Task: estimate the DFT-r2SCAN result for a neutral Sn vacancy in Ba5Al5Sn [P-6m2] (Sn-rich).
Answer: ΔE_f 2.2 eV

Task: estimate the DFT-r2SCAN result for a (001)-oriented TiNb5C4 surface [C2/m] (outermost layer Nb, subsurface Nb and C).
Answer: vacuum work function 3.6 eV

Task: estimate the r2SCAN+rVV10 with HSE06 band edges result for the Ba_i defect in BaTeS3 [Pnma] (under the most favorable growth conditions for the defect) (remark: further charges may be stable).
Answer: defect formation energy ΔH_D,q (q = +2, E_F = E_V) 0.96 eV, defect formation energy ΔH_D,q (q = +1, E_F = E_V) 2.68 eV and defect formation energy ΔH_D,q (q = 0, E_F = E_V) 3.94 eV

Q: What does DFT-r2SCAN give for a (110)-oriented Cu2CdSiTe2S2 surface [C2] (outermost layer half a layer of Te, subsurface Cu, from the bulk band edges)?
A: The electron affinity is 4.3 eV.